{"compound": "CuMnSbO6", "space_group": "C2/m", "method": "r2SCAN", "mean atomic volume [Å^3/atom]": 10.2}
{"compound": "LaHCl", "space_group": "R-3m", "method": "rev-vdW-DF2", "D_calc [g/cm3]": 4.39, "signed distance to the hull of all other phases (positive above) [meV atom⁻¹]": -20, "density of states at the Fermi energy [per eV per atom]": 0.19}
{"compound": "Cs2S2O6", "space_group": "P6_3mc", "method": "HSE06", "calculated minimum vertical gap between the valence and conduction bands [eV]": 7.05}
{"compound": "Li3B13N14", "space_group": "Pc", "method": "r2SCANh", "magnetic moment per atom [μ_B/atom]": 0.00}